r2SCAN+rVV10 run on clean Ru(0001), band of the symmetric stretch of H bonded to Ru and Si (mixed with the antisymmetric stretch of H bonded to Ru and Si; 2 modes per cell) at the reacting site before the step Cl* + SiH3* → SiH3Cl (earlier: SiH3Cl dissociates at its bond to Cl), 1.0 nm² cell (remark: not checked against measurements) finished: per-cell infrared absorption intensity for light polarized normal to the surface = 14 km/mol
DD-RSH-CAM run on YAl3N4 (Cm), Bi on the Y site, an ordered alloy finished: luminescence band width at 300 K for capture of a hole by the defect with charge +1 = 0.57 eV
r2SCAN+rVV10 run on polar orthorhombic (Pca21) HfO2 with Sn on 6.25% of the cation sites, (001) film at -2% biaxial strain, one quasi-random Hf30Sn2O64 cell, uniform polarization reversal with the polar and spacer layers swapping roles finished: transition-state volume per cation = 32.22 Å³, calculated E_gap (at the transition state) = 4.6 eV
HSE06 on r2SCAN geometries run on gallium zinc oxide (amorphous, 2 Ga per 1 Zn), Ga atom (bonded to 4 O; 3.06 Å from the defect) at an O vacancy (charge 0; the missing O was bonded to 2 Ga and 1 Zn; nearest metals Ga at 1.4 Å, Ga at 1.7 Å, Zn at 2.3 Å, Ga at 3.1 Å and Ga at 3.1 Å) (remark: such values missed their lab check; a learned potential made the glass) finished: nuclear quadrupole coupling constant C_Q of ⁷¹Ga = 8.5 MHz
ωB97M-V//ωB97X-D3(BJ) run on the gas-phase protolysis Mo(CH2CHCH2)4 + HI → Mo(CH2CHCH2)3I + CH3CHCH2 (remark: this method missed its lab check on activation energies) finished: ΔHTS (298 K, singlet, step 1 of 2, vs. separated reactants) = 64.8 kJ mol⁻¹
transition-state theory with Eckart tunneling on ωB97M-V//ωB97X-D3(BJ) run on abstraction reaction W(CH3)6 + OH → W(CH2)(CH3)5 + H2O in the gas phase (remark: not checked against measurements; overstated, as the saddle lies below the reactants) finished: log₁₀[k∞(100 °C)/(cm³ molec⁻¹ s⁻¹)] = -12.1, log₁₀[k∞(200 °C)/(cm³ molec⁻¹ s⁻¹)] = -12.2, log₁₀[k∞(300 °C)/(cm³ molec⁻¹ s⁻¹)] = -12.2, log₁₀[k∞(400 °C)/(cm³ molec⁻¹ s⁻¹)] = -12.2
HSE06 ΔSCF on r2SCAN geometries run on indium zinc oxide (amorphous, 1 In per 1 Zn), O atom (neighbours Zn at 1.99 Å (which has 4 O), Zn at 1.99 Å (4 O), In at 2.16 Å (5 O), In at 2.17 Å (6 O)), defect-free, quenched sample 6 (remark: not checked against measurements; a learned potential made the glass) finished: O 1s core-level shift (CLS) from the mean O binding energy in the pristine film = -0.14 eV
binary-encounter-Bethe (BEB) theory on G0W0 levels//ωB97X-D3(BJ) run on gaseous GeH(NH2), name: amidohydridogermanium (remark: not checked against measurements) finished: Maxwellian-averaged ionization rate coefficient at an electron temperature of 2 eV = 4.1e-16 m³/s, Maxwellian-averaged ionization rate coefficient at an electron temperature of 3 eV = 2.7e-15 m³/s, Maxwellian-averaged ionization rate coefficient at an electron temperature of 5 eV = 1.4e-14 m³/s, Maxwellian-averaged ionization rate coefficient at an electron temperature of 10 eV = 6.2e-14 m³/s
r2SCAN run on alpha-quartz SiO2, complex of an O self-interstitial and Zr on the Si site, net spin 1 μB at charge -1 and 0 μB at charge -2, in a metastable form at charge -1 (remark: such values missed their lab check) finished: emission linewidth at 0 K for electron capture by the -1 charge state = 0.71 eV, luminescence band width at 0 K for capture of a hole by the defect with charge -2 = 0.55 eV
HSE06 run on hexagonal BN, complex of C on the N site and C on the N site, at the measured lattice, charge +1, spin 1/2, about C2v symmetry, nucleus: B with 1 N at 1.42 Å and 2 C at 1.51 Å, 1.51 Å from the atom with the most spin (remark: in a test radical the isotropic part was over 25% off the all-electron value) finished: smallest-magnitude principal value of the ¹¹B hyperfine tensor = -11.7 MHz, intermediate-magnitude principal value of A(¹¹B) = -20.1 MHz, principal ¹¹B hyperfine coupling constant with the largest absolute value = -20.2 MHz, core contribution to A_iso(¹¹B) = -2.87 MHz
rev-vdW-DF2 on r2SCAN+rVV10 geometries run on amorphous SiO2 containing one OH for every six silicon atoms (simulated as Si36O75H6), reaction Si-O + HBr → Si-Br + H-O of one molecule with one Si-O bond, at one 1.63 Å bond picked for a low transition state, with the attacked Si bonded to 4 O, and the leaving O to 2 Si at an angle of 136° to the bond (remark: the same calculation in r2SCAN+rVV10 missed its lab check on reaction energies; the glass is a bond-switching model) finished: overall reaction energy from the free gas molecule and guest-free glass to the product (negative if downhill) = 0.21 eV
HSE06 run on cubic In2O3, complex of the H interstitial and Zn on the In site, on the In site with 6 O neighbours at a mean 2.19 Å, net spin 1 μB at charge +1 and 0 μB at charge 0, in a metastable form at charge 0 (remark: the host also self-traps holes; such energies were too low in their lab check) finished: E_abs for hole photoemission to the valence band from q = +1 (vertical) = 1.69 eV
ωB97M-V//ωB97X-D3(BJ) run on gas-phase ion-pair formation e⁻ + PdCl2(tmeda) → PdCl2⁻ + tmeda⁺ + e⁻, tmeda: tetramethylethylenediamine (remark: not checked against measurements) finished: 0 K thermochemical threshold energy = 6.15 eV
r2SCAN run on a-In–Ga–Zn–O with cation ratio In:Ga:Zn = 3:1:1, O atom (bonded to 4 In; 2.68 Å from the defect) at an O vacancy with one H 2.7 Å away (charge -1; as H on metal; the missing O was bonded to 4 In; the metals nearest to the vacant site are In at 1.9 Å, In at 2.3 Å, In at 2.6 Å, In at 2.7 Å and In at 2.8 Å) (remark: not checked against measurements; a learned potential made the glass; it may ionize in a larger cell; metals trap two of the electrons, and in HSE06 such forms are almost never as stable as charge +1; without the cell's charged background, about 0.2 eV higher per unit of positive charge; with the core hole its sign may differ) finished: initial-state chemical shift of the O 1s binding energy from its mean in the defect-free film = 0.06 eV, change in the atom's initial-state O 1s binding energy on introducing the defect = 0.08 eV
ωB97M-V/SMD//B3LYP-D4 run on aqueous-solution reaction H3PO4 + In(OH)2(OInF2(H2O))(H2O) ⇌ P(O)(OH)2(OInF2(H2O)) + In(OH)3(H2O), read left to right, undissociated molecules at 1 mol/L in pure water, no explicit solvent (remark: checked against only a few measurements) finished: free energy of reaction ΔGr (T = 25 °C) = 4.5 kJ mol⁻¹, reaction energy (electronic, no ZPE or thermal corrections) = 9.4 kJ mol⁻¹
PBEsol on r2SCAN geometries run on TaSi2 (P6222), vacancy-assisted La migration, on Si's site, paired with a vacancy of Si, rich limits set by the pure elements or spontaneous vacancies, ignoring other compounds (remark: the same calculation in r2SCAN missed its lab check; diffusion in real samples may be far faster) finished: Ta-rich activation energy for diffusion via equilibrium vacancies = 1.48 eV, Si-rich activation energy for diffusion via equilibrium vacancies = 2.35 eV
B3LYP-D4/C-PCM run on second transition state in the aqueous oxidation of the Si-H bond of Si(OH)3-H by H2O2 with F⁻, 3 further explicit waters, etchant at 1 mol/L, its parts already together, multistep oxidation; at this point: H-O forms, Si-H breaks, O-O breaks and H transfer finished: length of the Si–H bond to the leaving group = 1.606 angstrom, modulus of the imaginary frequency ωi = 685 cm^-1
PBEsol on HSE06 geometries run on HfZrO4 (Pc), complex of F on the O site and F on the O site, polar orthorhombic phase, Hf and Zr in alternate (001) planes, charge -1, spin 1/2, on the O site with 1 Hf and 2 Zr at a mean 2.11 Å and the O site with 1 Hf and 2 Zr at a mean 2.11 Å, about C1 symmetry (remark: this charge is never the stable one) finished: summed spin population Σρ(F) = 0.10 electrons, summed spin population Σρ(Hf) = 0.09 electrons, summed spin population Σρ(O) = 0.22 electrons, summed spin population Σρ(Zr) = 0.59 electrons
rev-vdW-DF2 run on hydroxylated rutile SnO2(110), with 4.7 terminal OH and 4.7 bridging OH per nm², ordered monolayer of the silanetriol C12H28O3Si (O-H* + R-Si(OH)3 → O-Si(OH)2R* + H2O, R = dodecyl), 3.11 molecules per nm², 2 per cell (remark: sensitive to the slab's thickness; the silanes aren't cross-linked) finished: count of tail torsion angles in the gauche state = 0 per cell, average number of bonds formed with the substrate = 1 per molecule, avg. bond length, adsorbate Si to substrate O = 1.65 angstrom
HISS run on N interstitial near the amorphous Al2O3/amorphous InGaZn4O7 interface, 1.7 Å into the amorphous InGaZn4O7 from interface 1, bonded to 1 Al + 2 O at charge +3, bonded to 1 O + 3 Zn at charge -1 (remark: one site in one model; a metastable level in HSE06; the glass itself may hold the carrier; its depth differs with its charge; the same calculation in HSE06 missed its lab check) finished: defect level (+1/0) above EV of a-InGaZn4O7 = 2.52 eV
LAK on r2SCAN geometries run on gallium zinc oxide (amorphous, 1 Ga per 1 Zn), O atom (bonded to 2 Ga and 1 Zn; 3.42 Å from the defect) at an O vacancy holding one H (charge +1; as H on metal; the missing O was bonded to 2 Ga and 1 Zn; nearest metals Ga at 1.5 Å, Ga at 2.1 Å, Zn at 2.3 Å, Ga at 3.3 Å and Ga at 3.4 Å) (remark: such values missed their lab check; a learned potential made the glass) finished: C_Q(¹⁷O) = 4.83 MHz
rev-vdW-DF2 run on reaction Si2H6* → 2 SiH3* on Si-terminated CoSi2(111) precovered with 0.7 iPr-dad per nm², 1.49 nm² cell, iPr-dad: 1,4-diisopropyl-1,4-diazabutadiene (remark: this method missed its lab check on clean surfaces' barriers; the clean surface's cell may differ in width) finished: ΔΔE_TS (covered − clean, each vs. gas phase) = -0.08 eV
HSE06 run on baddeleyite-type HfO2, complex of Zr on the Hf site and Si on the Hf site, charge +1, spin 1/2, about C1 symmetry, nucleus: Si with 5 O at 1.70 to 1.89 Å, part of the defect, 2.76 Å from the atom with the most spin (remark: the isotropic part lacks core polarization) finished: ²⁹Si A-tensor principal component of least magnitude = 15.1 MHz, ²⁹Si hyperfine parameter A2 (principal values ordered by magnitude) = 16.4 MHz, ²⁹Si principal hyperfine coupling constant of largest magnitude = 16.8 MHz
RPBE//rev-vdW-DF2 run on splitting of surface-bound SiCl4 into surface-bound SiCl3 and Cl on the Co/Si-terminated (100) face of CoSi already carrying 3.4 CO adsorbates per square nanometer, 1.17 nm² cell (remark: any barrier to entering the layer is left out; DFT didn't follow the whole path) finished: ETS relative to the gas-phase reactant = 0.94 eV